HSE06 gives Mg on B's site next to interstitial H in BN (F-43m) (charge -1, spin 1/2, about C3v symmetry, nucleus: H with 3 B at 1.61 Å, 1 Mg at 1.67 Å and 3 N at 1.83 Å, part of the defect and with the most spin) (remark: this charge is never the stable one) a weakest principal component of the ¹H hyperfine interaction of 1332 MHz, an intermediate-magnitude principal value of the ¹H hyperfine tensor of 1332 MHz and a ¹H HFC A_zz (principal value of largest magnitude) of 1337 MHz.
binary-encounter-Bethe (BEB) theory on G0W0 levels//ωB97X-D3(BJ) gives gaseous GeF2Br (name: bromodifluorogermyl radical) (remark: not checked against measurements) a Maxwellian-averaged ionization rate coefficient at an electron temperature of 2 eV of 1.4e-16 m³/s, a Maxwellian-averaged ionization rate coefficient at an electron temperature of 3 eV of 1.4e-15 m³/s, a Maxwellian-averaged ionization rate coefficient at an electron temperature of 5 eV of 1e-14 m³/s and a Maxwellian-averaged ionization rate coefficient at an electron temperature of 10 eV of 5.7e-14 m³/s.
TASK gives an O vacancy with added H and F near the interface of monoclinic HfO2(001) on amorphous SiO2 (0.2 Å from interface 1 in m-HfO2) (remark: one site in one model; the same calculation in HSE06 missed its lab check) a 0/-2 transition energy with respect to the valence-band top of monoclinic HfO2 of 5.02 eV.
HSE06 predicts that interstitial N next to interstitial N in wurtzite AlN (P63mc) (charge +1, spin 1/2, about C1 symmetry, nucleus: N with 2 N at 1.34 to 1.40 Å and 2 Al at 1.81 to 2.28 Å, part of the defect and with the most spin) has a spin-up minus spin-down p occupation in the atom's PAW sphere of 0.306 electrons.